{"formula": "Nb3ReSe8", "sg": "Cm", "case": "sheet, 1 layer", "xc": "r2SCAN+D3(BJ)", "E_vac − E_CBM [eV]": 5.3}